{"formula": "Sr2Fe2W2O11", "sg": "R32", "xc": "r2SCAN+U", "largest local moment [Bohr magnetons]": 3.75, "net magnetization [T]": 0.00, "FM stabilisation energy against the most favourable competing order [meV per magnetic atom]": -33}
{"formula": "La3Si2B12", "sg": "Cmmm", "xc": "r²SCAN", "D_calc [g cm⁻³]": 4.87, "decomposition energy (negative if stable) [meV/atom]": 25, "cohesion energy [eV atom⁻¹]": 6.23, "electronic DOS g(EF) [per eV per atom]": 0.19}
{"formula": "Li6PdBr8", "sg": "Fm-3m", "xc": "r²SCAN", "average volume per atom [Å^3/atom]": 21.9}
{"formula": "YH3", "sg": "P63cm", "xc": "r²SCAN", "magnetization M [Bohr magnetons per atom]": 0.00}
{"formula": "ilmenite cadmium metastannate", "sg": "R-3", "xc": "r²SCAN", "magnetization M [Bohr magnetons per atom]": 0.00}
{"formula": "K2CoO3", "sg": "Cmcm", "xc": "r²SCAN", "D_calc [g cm⁻³]": 2.57, "cohesion energy [eV atom⁻¹]": 3.81}
{"formula": "Fe4RuRh3", "sg": "Cmmm", "xc": "r²SCAN", "magnetization M [Bohr magnetons per atom]": 2.27}
{"formula": "CsAl2F7", "sg": "Cmcm", "case": "compare: mixture", "xc": "GGA-PBEsol", "Eg (PBEsol) [eV]": 6.69}
{"formula": "K2PdTe2", "sg": "Immm", "xc": "r2SCAN+rVV10", "D_calc [g cm⁻³]": 4.58, "decomposition energy (negative if stable) [meV/atom]": -32, "cohesion energy [eV atom⁻¹]": 3.19}
{"formula": "K6Ir2O7", "sg": "C2/m", "xc": "r²SCAN", "formation energy per atom [eV atom⁻¹]": -1.36}
{"formula": "LaAu2InSi", "sg": "I4mm", "xc": "r²SCAN", "magnetization M [Bohr magnetons per atom]": 0.00}
{"formula": "CsOsO3F3", "sg": "R-3m", "xc": "r2SCAN+rVV10", "D_calc [g cm⁻³]": 4.86, "decomposition energy (negative if stable) [meV/atom]": 30, "cohesion energy [eV atom⁻¹]": 4.43}
{"formula": "KAlSiO4", "sg": "R3", "xc": "r²SCAN", "formation energy per atom [eV atom⁻¹]": -3.00, "experiment": "K2Al2Si2O8 (phase not stated): formation enthalpy -1013.4 kcal/mol (298 K)"}
{"formula": "SrCdSb", "sg": "C2/m", "xc": "a learned potential, which relaxed it where DFT didn't", "volume of the structure optimised with an ML potential alone [Å^3/atom]": 28.99, "ML-potential formation energy at its own relaxed geometry [eV atom⁻¹]": -0.756, "energy above hull after MLIP-only relaxation [meV/atom]": 62}
{"formula": "Pr4S5F2", "sg": "C2/m", "xc": "HSE", "remark": "4f levels left out", "computed electronic band gap [eV]": 1.46}
{"formula": "BaNiC2", "sg": "I-4m2", "xc": "r²SCAN", "formation energy per atom [eV atom⁻¹]": -0.09}